hexagonal gallium(III) nitride, Ga on the N site, charge +3, spin 1/2, about Cs symmetry, nucleus: Ga with 2 N at 2.13 Å and 3 Ga at 2.38 to 2.39 Å, part of the defect and with the most spin
functional: PBEsol on HSE06 geometries
remark: this charge is never the stable one; the isotropic part lacks core polarization
⁶⁹Ga isotropic hyperfine coupling: 498 MHz
axial hyperfine coupling constant b of ⁶⁹Ga (with A∥ = a + 2b): 111 MHz

β-gallia (space group C2/m, monoclinic), Cr replacing Ga, charge 0, spin 3/2, on the Ga site with 6 O at a mean 2.00 Å, about Cs symmetry, nucleus: Ga with 4 O at 1.83 to 1.87 Å, 3.34 Å from the atom with the most spin, mean of 2 alike
functional: r2SCAN on HSE06 geometries
remark: the isotropic part lacks core polarization; in a test radical the isotropic part was over 25% off the all-electron value
⁶⁹Ga isotropic hyperfine coupling: 10.3 MHz
axial hyperfine coupling constant b of ⁶⁹Ga (with A∥ = a + 2b): 0.80 MHz